We ran r²SCAN on EuZn2Sn2 (space group P21/m) and found that its resistivity times mean free path along worst axis is 189 ×10⁻¹⁶ Ω m². We ran r²SCAN on Ho₂Co₁₂P₇ (space group P6̄, No. 174) and found that its resistivity times mean free path along worst axis is 65.5 ×10⁻¹⁶ Ω m² and its spin polarisation of current is 39 %.